## IrPt (space group R-3m), neutral Pt vacancy, 32-atom cell, Ir-rich
DFT-PBEsol results
remark: doubtful
ΔE_f: 1.39 eV